Crystal	Space group	Case	Functional	Result
La1 N1 P1 Rh1	P4/nmm	-	DFT-r2SCAN	mean La Bader volume 20.0 Å^3; mean Rh Bader volume 16.0 Å^3; mean P Bader volume 11.8 Å^3; mean N Bader volume 15.4 Å^3
scandium vanadium ruthenium boride ScV$_2$Ru$_5$B$_2$	Cmmm	99Ru Mössbauer spectrum	DFT-r2SCAN	mean IS (vs. metallic Ru) -0.07 mm/s